First-principles data

GGA-PBE predicts that SnCdO2 (space group Cm) (Cm-type order, 33% pairs of dissimilar atoms) has a calculated bandgap energy of 0.00 eV.